Computed values

- Si dangling bond (backed by three N) near the interface of SiO2 on Si3N4, 6.8 angstroms inside the Si₃N₄ (amorphous) from interface 1: hybrid DFT (HSE06) (remark: one site in one model; a metastable level; a nearby site is lower; a lower state of another sort isn't counted; this method missed its lab check) (0/-1) charge transition level above the VBM of amorphous Si₃N₄ 3.26 eV